Simulation summary

At the HSE06+SOC level, the ZnO–Mg0.25Cd0.25Zn0.5O heterointerface on Cd0.25Zn0.75O(0001) shows a conduction band discontinuity ΔE_c (positive if higher in Mg0.25Cd0.25Zn0.5O) of -0.161 eV, a calculated bandgap of ZnO of 2.47 eV and a calculated bandgap of Mg0.25Cd0.25Zn0.5O of 2.43 eV.
According to HSE06+SOC, the InxGa1−xAs (x = 0.75)–AlAs heterointerface on In0.3125Ga0.6875As(001) has a conduction band discontinuity ΔE_c (positive if higher in AlAs) of 0.720 eV, a valence band discontinuity ΔE_v (positive if higher in In0.75Ga0.25As) of 0.611 eV, a calculated bandgap of In0.75Ga0.25As of 0.466 eV and a calculated bandgap of AlAs of 1.80 eV.
At the HSE06+SOC level, the InxGa1−xAs (x = 0.8125)–InxGa1−xSb (x = 0.1875) heterointerface on In0.75Al0.25As(001) shows a conduction band discontinuity ΔE_c (positive if higher in In0.1875Ga0.8125Sb) of 0.866 eV, a valence band discontinuity ΔE_v (positive if higher in In0.8125Ga0.1875As) of -0.770 eV, a calculated bandgap of In0.8125Ga0.1875As of 0.406 eV and a calculated bandgap of In0.1875Ga0.8125Sb of 0.502 eV.
According to HSE06+SOC, the CdTe–Zn0.125Cd0.25Mg0.625Te heterointerface on CdTe(001) has a conduction band discontinuity ΔE_c (positive if higher in Zn0.125Cd0.25Mg0.625Te) of 0.606 eV, a valence band discontinuity ΔE_v (positive if higher in CdTe) of 0.371 eV, a calculated bandgap of CdTe of 1.27 eV and a calculated bandgap of Zn0.125Cd0.25Mg0.625Te of 2.24 eV.
According to HSE06+SOC, the In0.5Ga0.5As0.9375Sb0.0625–Al0.0625Ga0.9375As0.5625Sb0.4375 heterointerface on InP(001) has a conduction band discontinuity ΔE_c (positive if higher in Al0.0625Ga0.9375As0.5625Sb0.4375) of 0.447 eV, a valence band discontinuity ΔE_v (positive if higher in In0.5Ga0.5As0.9375Sb0.0625) of -0.246 eV, a calculated bandgap of In0.5Ga0.5As0.9375Sb0.0625 of 0.562 eV and a calculated bandgap of Al0.0625Ga0.9375As0.5625Sb0.4375 of 0.764 eV.
According to HSE06+SOC, the Ge1−xSnx (x = 0.125)–Si0.75Ge0.21875Sn0.03125 heterointerface on Ge0.9Sn0.1(110) has a conduction band discontinuity ΔE_c (positive if higher in Si0.75Ge0.21875Sn0.03125) of -0.0738 eV, a valence band discontinuity ΔE_v (positive if higher in Ge0.875Sn0.125) of 0.456 eV, a calculated bandgap of Ge0.875Sn0.125 of 0.295 eV and a calculated bandgap of Si0.75Ge0.21875Sn0.03125 of 0.677 eV.
At the HSE06+SOC level, the InxGa1−xAs (x = 0.3125)–InxAl1−xAs (x = 0.3125) heterointerface on In0.25Al0.75As(110) shows a conduction band discontinuity ΔE_c (positive if higher in In0.3125Al0.6875As) of 0.711 eV, a valence band discontinuity ΔE_v (positive if higher in In0.3125Ga0.6875As) of 0.351 eV, a calculated bandgap of In0.3125Ga0.6875As of 0.815 eV and a calculated bandgap of In0.3125Al0.6875As of 1.88 eV.
According to HSE06+SOC, the InxGa1−xAs (x = 0.4375)–In0.5Ga0.5As0.125P0.875 heterointerface on GaAs(001) has a conduction band discontinuity ΔE_c (positive if higher in In0.5Ga0.5As0.125P0.875) of 0.471 eV, a valence band discontinuity ΔE_v (positive if higher in In0.4375Ga0.5625As) of 0.528 eV, a calculated bandgap of In0.4375Ga0.5625As of 0.784 eV and a calculated bandgap of In0.5Ga0.5As0.125P0.875 of 1.78 eV.
At the HSE06+SOC level, the InxGa1−xAs (x = 0.625)–In0.4375Al0.5Ga0.0625As0.75P0.25 heterointerface on InP(001) shows a conduction band discontinuity ΔE_c (positive if higher in In0.4375Al0.5Ga0.0625As0.75P0.25) of 0.691 eV, a valence band discontinuity ΔE_v (positive if higher in In0.625Ga0.375As) of 0.319 eV, a calculated bandgap of In0.625Ga0.375As of 0.536 eV and a calculated bandgap of In0.4375Al0.5Ga0.0625As0.75P0.25 of 1.55 eV.
At the HSE06+SOC level, the InxGa1−xAs (x = 0.125)–GaAs1−xPx (x = 0.125) heterointerface on GaAs(001) shows a conduction band discontinuity ΔE_c (positive if higher in GaAs0.875P0.125) of 0.215 eV, a valence band discontinuity ΔE_v (positive if higher in In0.125Ga0.875As) of 0.0965 eV, a calculated bandgap of In0.125Ga0.875As of 1.09 eV and a calculated bandgap of GaAs0.875P0.125 of 1.40 eV.
According to HSE06+SOC, Hg0.6875Zn0.3125Te/Hg0.375Cd0.1875Mg0.4375Te on CdTe(001) has a conduction band discontinuity ΔE_c (positive if higher in Hg0.375Cd0.1875Mg0.4375Te) of 0.580 eV, a valence band discontinuity ΔE_v (positive if higher in Hg0.6875Zn0.3125Te) of 0.452 eV, a calculated bandgap of Hg0.6875Zn0.3125Te of 0.176 eV and a calculated bandgap of Hg0.375Cd0.1875Mg0.4375Te of 1.21 eV.
At the HSE06+SOC level, the InAs–Al0.5Ga0.5As0.4375Sb0.5625 heterointerface on InP(001) shows a conduction band discontinuity ΔE_c (positive if higher in Al0.5Ga0.5As0.4375Sb0.5625) of 1.17 eV, a valence band discontinuity ΔE_v (positive if higher in InAs) of -0.105 eV, a calculated bandgap of InAs of 0.319 eV and a calculated bandgap of Al0.5Ga0.5As0.4375Sb0.5625 of 1.39 eV.